Crystal	Symmetry	Case	Method	Theoretical band gap [eV]
Au3O2	R-3m	-	hybrid DFT (HSE06)	0.00
Sc4PtCu2Al(11-20) surface	R-3m	11.5 Å thick film	DFT (LDA)	0.00